{"formula": "FeMn6Pd", "sg": "Pmm2", "xc": "r²SCAN", "remark": "doubtful", "magnetic moment [μB per atom]": 1.40}
{"formula": "FeB", "sg": "I41/amd", "xc": "OFR2", "magnetic moment [μB per atom]": 0.79, "experiment": "FeB (FeB type, Pnma): saturation moment per atom = 0.56 μB (bulk magnetic measurements)"}
{"formula": "RuTlF6", "sg": "R-3m", "case": "(11-20) surface plane, 11.5 Å film", "xc": "optPBE-vdW", "magnetic moment [μB per atom]": 0.38}
{"formula": "Fe4Pd3Ni", "sg": "I4/mmm", "xc": "PBEsol", "magnetic moment [μB per atom]": 1.63}
{"formula": "Fe3B2", "sg": "P4/mbm", "case": "(101) surface, 7.5 Å film", "xc": "PBEsol", "magnetic moment [μB per atom]": 1.01}
{"formula": "Li2NiO2", "case": "(0001) thin film, about 10 Å thick, with Na for the outermost Li", "xc": "OFR2", "magnetic moment [μB per atom]": 0.36}
{"formula": "Sc2Mn2Ga2C", "sg": "C2/m", "case": "(010) surface plane, 6.6 Å film", "xc": "PBEsol", "magnetic moment [μB per atom]": 0.41}
{"formula": "Cs4RhO4", "sg": "C2/m", "xc": "HISS", "magnetic moment [μB per atom]": 0.33}
{"formula": "MoCo8", "sg": "I4/mmm", "case": "(001) surface plane, 5.2 Å film", "xc": "BEEF-vdW", "remark": "doubtful", "magnetic moment [μB per atom]": 1.23}
{"formula": "TiCrAlC", "sg": "P-6m2", "case": "(11-20) surface plane, 7.3 Å film", "xc": "LDA", "magnetic moment [μB per atom]": 0.00}
{"formula": "γ′-Ni3Al", "sg": "Pm-3m", "xc": "PBEsol", "magnetic moment [μB per atom]": 0.18, "experiment": "saturation moment per atom = 0.0575 μB (L12)"}
{"formula": "CeCuOTe", "sg": "P4/nmm", "case": "(100) surface plane, 8.1 Å film", "xc": "TASK", "magnetic moment [μB per atom]": 0.25}
{"formula": "Ti4MnBi2", "sg": "I4/mcm", "xc": "PBEsol", "magnetic moment [μB per atom]": 0.07}
{"formula": "W4Mn", "sg": "I4/m", "xc": "PBEsol", "magnetic moment [μB per atom]": 0.24}
{"formula": "GdAl2Si2", "sg": "P-3m1", "xc": "PBEsol", "magnetic moment [μB per atom]": 1.40}
{"formula": "Sc2FePt", "sg": "P4/mmm", "case": "(110) surface plane, 11.2 Å film", "xc": "mBEEF", "magnetic moment [μB per atom]": 0.42}
{"formula": "RuCoNi2", "sg": "P-6m2", "case": "(11-20) surface, 6.4 Å film", "xc": "HSE06", "remark": "doubtful: the run may have ended in a false, metastable or unconverged electronic or spin state", "magnetic moment [μB per atom]": 1.08}
{"formula": "Ir2CoAl", "case": "(11-20) film, about 8 Å thick, with Cu for the outermost Al", "xc": "r²SCAN", "magnetic moment [μB per atom]": 0.50}
{"formula": "L21 TiCo2Al", "case": "(110) surface plane, 6.1 Å film", "xc": "LDA", "magnetic moment [μB per atom]": 0.00}
{"formula": "Hf2CrB6", "sg": "P6/mmm", "xc": "HSE06", "magnetic moment [μB per atom]": 0.28}
{"formula": "YMnFeSi2", "sg": "I-4m2", "case": "(100) surface plane, 5.8 Å film", "xc": "mBEEF", "magnetic moment [μB per atom]": 0.98}
{"formula": "FePtCu", "sg": "Imm2", "case": "(100) surface plane, 6.7 Å film", "xc": "AM05", "magnetic moment [μB per atom]": 1.13}
{"formula": "Mg4VO5", "sg": "I4/m", "case": "(001) surface plane, 4.2 Å film", "xc": "PBEsol", "remark": "not the ground state", "magnetic moment [μB per atom]": 0.29}
{"formula": "CePd2Al2In6", "sg": "C2/m", "xc": "HSE12s", "magnetic moment [μB per atom]": 0.09}